Computed values

Cu5AgO2 (space group Cm); r2SCAN meta-GGA (remark: doubtful: the cell and its end members may not have kept one structure); alloy formation enthalpy from the P-31m parent compounds Ag3O and Cu3O 18.58 meV per atom